Computed values

Compound; System; Theory; Remark; Quadrupole coupling C_Q of ²H [MHz]; Field-gradient asymmetry η
a-InGaZnO4 (low density, 4.75 g/cc); "H atom (of a hydroxyl; nearest O at 0.990 and 1.81 Å; its O has Ga at 1.94 Å (which has 4 O), Zn at 2.07 Å (4 O), Zn at 2.44 Å (5 O)) at interstitial H (charge -1; as a hydroxyl; nearest metals Ga at 2.4 Å, Ga at 2.5 Å, Zn at 2.5 Å, Zn at 3.2 Å and In at 3.4 Å)"; HSE06 on r²SCAN geometries; "such values missed their lab check, which had only other elements; a learned potential made the glass; metals trap two of the electrons, and in HSE06 such forms are almost never as stable as charge +1; includes a lasting rearrangement of the glass"; 0.224; 0.04